Calculated properties

Sc$_2$TeSeCl$_2$ (space group No. 15) by r2SCAN+D3(BJ) => electron effective mass 1.96 m_e
CdAt$_2$ (space group No. 43) by PBEsol => electron effective mass 0.15 m_e
PbSb2O6-type CaSb$_2$O$_6$ by HSE06 => electron effective mass 0.40 m_e
ordered LaAl$_{0.75}$Ga$_{0.25}$O$_3$ (space group No. 2) by HSE06 => electron effective mass 0.67 m_e
LaH$_2$Cl (space group No. 166), isolated sheet, 2 layers by HISS => electron effective mass 1.23 m_e
ordered Cs$_{0.75}$Rb$_{0.25}$ScS$_2$ (space group No. 160) by SG4 => electron effective mass 0.63 m_e
Sr$_3$TaN$_3$ (strontium tantalum nitride) (space group No. 63) by PBEsol => electron effective mass 0.73 m_e
YAl$_2$InN$_4$ (yttrium aluminum indium nitride) (space group No. 10) by r2SCAN+rVV10 (remark: doubtful) => electron effective mass 0.32 m_e
Ag2GeS3 (space group P21/c) by r2SCAN => electron effective mass 0.21 m_e
Cd5SeTe4 (space group Imm2) by r2SCAN => electron effective mass 0.09 m_e
Ge2BiSb3Te8 (space group Pm) by r2SCAN+rVV10 => electron effective mass 0.18 m_e
In$_2$O$_3$ (indium oxide) (space group No. 12) by PBEsol => electron effective mass 0.12 m_e [experiment: In2O3 (cubic, Ia-3): electron mass 0.3 m_e]
CdI2-type SiS$_2$, isolated sheet, 3 layers by r2SCAN+rVV10 => electron effective mass 0.27 m_e
ordered In$_{0.75}$Ga$_{0.25}$Se$_{0.5}$S$_{0.5}$ (space group No. 6) by LDA => electron effective mass 0.10 m_e
V$_2$OH$_2$F$_2$ (space group No. 15) by HISS (remark: doubtful) => electron effective mass 2.51 m_e
BaSr2LaRuZnO8 (space group Amm2) by PBEsol => electron effective mass 1.74 m_e
GaB$_4$As$_5$ (space group No. 44) by LAK (remark: doubtful) => electron effective mass 0.30 m_e
Ba2Sr2PBr5 (space group Immm) by PBEsol => electron effective mass 0.48 m_e
ordered CdTe$_{0.75}$Se$_{0.25}$ (space group No. 215) by BLYP => electron effective mass 0.03 m_e
GeC (space group No. 10) by PBEsol (remark: doubtful: it relaxed to a cell whose proportions differ from the given one's by over 8%) => electron effective mass 0.10 m_e
AlPSiS (space group P3m1), sheet, 2 layers by r2SCAN+D3(BJ)-ATM => electron effective mass 0.67 m_e
Cs$_4$MgAsP (space group No. 160) by WC => electron effective mass 0.26 m_e
Ca$_4$GeS$_5$ (space group No. 79) by HLE16 (remark: doubtful) => electron effective mass 0.65 m_e
BaSrZrMnO$_6$ (space group No. 216) by PBEsol (remark: not the ground state; doubtful) => electron effective mass 0.69 m_e